## Pb2SSe (#123), +1% axial strain in the [001] direction
DFT (PBEsol) results
elastic strain energy: 1.083 meV atom⁻¹
axial stress under uniaxial loading (tensile positive): 1.304 GPa

## indium monosulfide, freestanding sheet, +1% equibiaxial in-plane strain
DFT (PBE) results
remark: doubtful
CBM effective mass: 0.42 mₑ

## bismuth monotelluride (#164), -0.5% isotropic strain within the (0001) plane
GFN1-xTB (tight binding) results
elastic strain energy: 0.233 meV atom⁻¹
⟨σ∥⟩ (tension positive): -0.250 GPa

## lithium hafnium tungsten selenide Li2HfWSe6 (#146)
DFT (PBE) results
computed Eg^dir: 0.469 eV